Computed values

As measured, ClNa (Fm-3m) has a static permittivity of 5.9 (rocksalt, at 1 kHz). We ran PBEsol on rocksalt ClNa (Fm-3m, no. 225) and found that its static dielectric constant is 6.0.
When a neutral missing Si atom (site 2 of 5) in trigonal C3Ge4Si5 (P3m1, no. 156) (calculated in a cell of 48 atoms) is calculated with r2SCAN, the mean outward shift of the defect site's first shell of neighbours is 0.329 Å and the largest shift of a host atom is 0.333 Å.
When the (0 0 1) monoclinic Ag5AuY6 surface (P2/m, no. 10) (22.8 Å thick) is calculated with PBEsol, the density of states within about 0.2 eV of the Fermi level is 0.739 states/eV per atom.
We ran HSEsol on the (0 1 0) monoclinic Au2Sn2Sr surface (P21/m, no. 11) (9.2 Å thick) and found that its work function is 3.97 eV.
Experimentally, BiPdTe (P213) has a = 6.646 Å (michenerite) and a density of 10 g/cm³ (michenerite, calculated from X-ray cell). When michenerite (BiPdTe) is calculated with r2SCAN, the lattice constant a is 6.725 Å, the density is 9.673 g/cm³, the mean distance to the nearest neighbour is 2.777 Å and the shortest distance between two atoms is 2.766 Å.
We ran HSE06 on a neutral Sr interstitial in BaSrAl4O8 (P-31m) (42-atom cell, from the pure elements) and found that its formation energy is 5.64 eV.
In experiments on CuO4S (Pnma), the ordered moment is 0.83 μB (for Cu, 4.2 K). When orthorhombic CuO4S (Pnma, no. 62) is calculated with LDA (remark: not the ground state; doubtful), the largest spin moment on one atom is 0.015 μB.
We ran HSE06 on the (10-10) surface of LaNiAl4Ge2 (R-3m) (3.6 Å film) and found that its density of states within about 0.2 eV of the Fermi level is 0.483 states/eV per atom.